Simulation summary

With r2SCAN-D4//ωB97X-D3(BJ), we obtain for the gas-phase ion-pair formation e⁻ + Ru(CO)2(CNMe) → Ru(CO)(CNMe)⁻ + CO⁺ + e⁻ (CNMe: methyl isocyanide) (remark: not checked against measurements) a 0 K thermochemical threshold energy of 14.72 eV.

Calculations on the etch step (*Ge)(*Si)SiF2 + HF(g) → (*Si)SiF3 + *GeH (HF breaking the Si-Ge back bond; once the site has reacted with 1 F2) on Si0.5Ge0.5(100)-(2×1), with one F on each dimer atom (one Si at the site starts with bonds of 1.59 and 1.59 Å to F, 2.34 Å to another Si and 2.38 Å to Ge, simulation cell of 1.22 nm²) with rev-vdW-DF2//r2SCAN+rVV10 (remark: r2SCAN+rVV10 missed its lab check on barriers; one random arrangement of the alloy) yield a ΔE‡ relative to the adsorbed state of 1.40 eV, a ΔETS (relative to the separated reactants) of 0.95 eV and a transition-state energy relative to the final state, ETS − EFS of 1.81 eV.

Calculations on gas-phase NH3⁺ formation via e⁻ + Ru(CO)2(NH3) → Ru(CO)2 + NH3⁺ + 2e⁻ with r2SCAN-D4//ωB97X-D3(BJ) (remark: not checked against measurements) yield a 0 K thermochemical threshold energy of 11.39 eV.

Calculations on interstitial H in amorphous In-Ga-Zn oxide (In:Ga:Zn = 2:1:1) (171-atom sample no. 8) with r2SCAN + transition-state theory (remark: a learned potential made the glass; the activation energy is too high, to judge by measurements) yield a log10 of the defect diffusivity in cm²/s, charge +1, 100 °C of -21.5, a log10 of the defect diffusivity in cm²/s, charge +1, 200 °C of -17.3, a log10 of the defect diffusivity in cm²/s, charge +1, 300 °C of -14.6 and a log10 of the defect diffusivity in cm²/s, charge +1, 400 °C of -12.7.

Calculations on the product complex of the gas-phase reaction HfCpCl3 + Si(OSiH3)3 → HfCpCl2 + SiCl(OSiH3)3 (doublet; second reactant: a molecular model of an E′ centre, which is a threefold Si with an unpaired electron; surface modeled: silica) with ωB97X-D3(BJ) yield an entropy change from the isolated reactants at 298 K and 1 bar of -225.7 J/(mol K), a length of the extra hafnium-silicon bond connecting the two reaction partners of 3.16 angstrom, a MBO(Hf–Si) for the additional bond between reactants 1 and 2 of 0.12, a length of the extra hafnium-oxygen bond connecting the two reaction partners of 2.31 angstrom, a MBO(Hf–O) for the additional bond between reactants 1 and 2 of 0.25 and a sum of Hirshfeld charges on the atoms of the first reactant of -0.17 e.

Calculations on splitting of chemisorbed SiF3N(CH3)2 into adsorbed SiF2N(CH3)2 and a fluorine adatom on Si-terminated NbSi2(10-12) with RPBE//rev-vdW-DF2 (remark: the saddle has no imaginary mode on a rigid slab; the surface itself rearranges; DFT didn't follow the whole path; the reactant is unbound in this method, so this means little) yield an activation barrier relative to the adsorbed reactant of 0.88 eV.

Calculations on a Sb_Y center in cubic yttrium(III) oxide (q = -2, 6-fold coordinated Y site, host Y–O bond lengths 2.25–2.33 Å) with DFT (r2SCAN) (remark: such values missed their lab check, which had only other elements) yield an initial-state shift in Y 3d core-electron binding energy (ΔCEBE) from its perfect-crystal value, for a single atom 3.3 Å from the defect center of -0.42 eV, an yttrium 3d initial-state core-level shift (CLS) in binding energy with respect to the pristine crystal, for the one atom with the lower value among 2 inequivalent types 3.4 Å from the center of the defect of -0.61 eV, an initial-state Y 3d core-level shift (CLS, binding-energy scale) from pristine bulk for one atom in the shell 3.4 Å from the defect center, higher in value of the shell's 2 site classes of -0.44 eV, an initial-state Y 3d core-level binding energy shift relative to the pristine crystal, averaged over 2 atoms at 3.6 Å from the defect center (lower value of 2 inequivalent site types at that distance) of -0.56 eV, an initial-state Y 3d core-level shift (CLS, binding-energy scale) from pristine bulk for one atom in the shell 3.6 Å from the defect center, higher in value of the shell's 2 site classes of -0.52 eV and an initial-state shift in Y 3d core-electron binding energy (ΔCEBE) from its perfect-crystal value, for a single atom 3.7 Å from the defect center of -0.79 eV.

Calculations on the reaction O-H* + Ru(dmpd)2 → O-Ru(dmpd)* + Hdmpd (Ru(dmpd)2 = bis(2,4-dimethylpentadienyl)ruthenium) on amorphous TiO2 with 4.1 OH per 100 Å² of surface (cell footprint 1.46 nm², gas pressure set to 10 Pa) with transition-state theory on HSE06-D3(BJ)//r2SCAN+rVV10 (remark: r2SCAN+rVV10 missed its lab check on sticking probabilities; one patch of a glass that a learned potential made; the product can fall back, so it assumes a further step that takes 1 s) yield a lg(r_net / s⁻¹) per site, competing pathways excluded, T = 150 °C of -2.2, a lg(r_net / s⁻¹) per site, competing pathways excluded, T = 250 °C of 1.5, a lg(r_net / s⁻¹) per site, competing pathways excluded, T = 350 °C of 2.3 and a lg(r_net / s⁻¹) per site, competing pathways excluded, T = 450 °C of 2.3.

With r2SCAN+rVV10, we obtain for polar orthorhombic (Pca21) HfO2 with Se on 6.25% of the anion sites (stress-free, Hf32O60Se4 cell, uniform polarization reversal with oxygen crossing the cation planes, through Pbcm) (remark: not checked against measurements) a ferroelectric switching barrier of 80.3 meV per formula unit, a total energy change on polarization reversal with the dopant configuration frozen of 0.1 meV per formula unit and a spontaneous polarisation along c, taken as half the switched charge of 50.4 μC/cm².

Calculations on gaseous WH⁻ (quintet, anion of: tungsten monohydride) with ωB97X-D3(BJ) yield a d(W–H) of 1.776 angstrom.

Calculations on a vacancy of Li at the 180° domain wall on (11-20) in R3c LiTaO3 (the Y wall, charge -1, defect at (0.25, 0.25, 0.25) of the non-polar parent's rhombohedral cell, one defect per 81 Å² of wall) with r2SCAN on r2SCAN+rVV10 geometries (remark: not checked against measurements; uncorrected for its images' field, which can attract the wall) yield an activation energy for the domain wall to step through the defect (easier direction) of 0.074 eV, a domain-wall step barrier through the defect, harder direction of 0.102 eV, an overall energy barrier for the domain wall to pass the defect, easier direction of 0.179 eV and an overall energy barrier for the domain wall to pass the defect, harder direction of 0.181 eV.

Calculations on Va_Si–Va_Si in elemental silicon (charge +1, spin 1/2, about C2h symmetry, nucleus: Si with 4 Si at 2.36 Å, 5.88 Å from the atom with the most spin, mean of 2 alike) with r2SCAN on HSE06 geometries (remark: the ground state is unsure; not the lowest state that a search found) yield a spin-up minus spin-down electron count in the atom's Voronoi cell of 0.009 electrons.